DFT results

| compound | space group | case | theory | vibrational energy ħω of O in the fixed host (lowest of three modes) [meV] | vibrational energy ħω of O in the fixed host (middle of three modes) [meV] | vibrational energy ħω of O in the fixed host (highest of three modes) [meV] |
|---|---|---|---|---|---|---|
| MoSi2 | I4/mmm | interstitial O, most stable site, O next to 2 Si and 2 Mo | DFT-r2SCAN | 59 | 62 | 82 |